First-principles data

| Compound | Space group | System | Theory | Remark | Result |
|---|---|---|---|---|---|
| tetragonal CsRbH₂Cl₄(100) surface | I422, no. 97 | 7.2 Å slab | HISS+SOC | - | calculated band gap 7.0 eV |
| tetragonal Sc₂IrPt | P4/mmm, no. 123 | - | MACE-MPA-0 (machine-learned potential) | - | shear modulus (Hill average) 47.70 GPa; Young's modulus (Hill average) 129.6 GPa; elastic constant C11 192.4 GPa; elastic constant C12 129.2 GPa; elastic constant C13 136.9 GPa; elastic constant C33 178.6 GPa |
| Sc2NiAl | Pmm2 | neutral Ni vacancy, 32-atom cell | hybrid DFT (HSE06) | - | density of states within about 0.4 eV of the Fermi level 0.419 states/eV per atom |
| rhombohedral Au₅Sn | R32, no. 155 | - | rev-vdW-DF2 | - | density of states within about 0.4 eV of the Fermi level 0.277 states/eV per atom |
| hexagonal Sr₃Ca₃As₄P₂ | P6̄2m, no. 189 | neutral missing phosphorus atom (VP), 36-atom supercell, referenced to the pure elements | rSCAN | doubtful: it includes the strain energy of another functional's geometry | formation energy 2.2 eV |
| SrRuFeO6 | P312 | (11-20) surface, 5.0 Å film | DFT-PBEsol | - | surface energy 0.7 J/m² |
| cubic CaCo₃V₄O₁₂ | Im3̄, no. 204 | neutral missing vanadium atom (Va_V), 40-atom simulation cell | hybrid DFT (HSE06) | doubtful: the cells may be in different spin or electronic states, so their differences needn't come from the stated change | net spin moment of the cell 21 μB; largest spin moment on one atom 2.605 μB |
| monoclinic YScCu₂O₄ | C2/m, no. 12 | - | DFT (r2SCAN) | - | lattice constant a 5.860 Å; lattice constant b 3.383 Å; lattice constant c 11.39 Å; density 4.779 g/cm³; mean distance to the nearest neighbour 1.917 Å; mean distance from Y to its 6 nearest neighbours 2.242 Å |
| CaRhSn2 | Cmcm | (001) surface, 14.9 Å film | DFT (LDA) | doubtful: it includes the strain energy of another functional's geometry | surface energy 1.2 J/m² |
| trigonal Hf₃PdNiAuAl₃ | P3, no. 143 | neutral gold-on-aluminum antisite defect (AuAl), 27-atom simulation cell | DFT (r2SCAN) | - | mean outward shift of the defect site's first shell of neighbours 0.018 Å; largest shift of a host atom 0.216 Å |
| trigonal TaWSSe₃ | P3̄m1, no. 164 | substitutional iodine on the selenium site (ISe) (site 2 of 3), on 1 of 18 sublattice sites | HSE06+D3(BJ) | - | substitution energy 0.1 eV |
| triclinic YAu₈Al₄ | P1̄, no. 2 | neutral gold-on-aluminum antisite defect (AuAl), 26-atom simulation cell | DFT (r2SCAN) | - | density of states within about 0.4 eV of the Fermi level 0.335 states/eV per atom |
| trigonal Si₃C₂Sn | P3m1, no. 156 | substitutional phosphorus on the carbon site (PC) (site 2 of 4), on 1 of 12 sublattice sites | MACE-MPA-0 (machine-learned potential) | - | substitution energy -1.1 eV |
| CaZrIr2Al | I-4m2 | - | vdW-DF3-opt1 | - | density of states within about 0.2 eV of the Fermi level 0.510 states/eV per atom |
| HgZnSe2 | Pmn21 | neutral Se interstitial, 32-atom cell, from the pure elements | DFT (r2SCAN) | - | formation energy 1.6 eV |
| orthorhombic Ta₃Nb₂C₅ | Immm, no. 71 | neutral missing tantalum atom (VTa) (site 1 of 2), 50-atom simulation cell | DFT (r2SCAN) | - | density of states within about 0.4 eV of the Fermi level 0.289 states/eV per atom |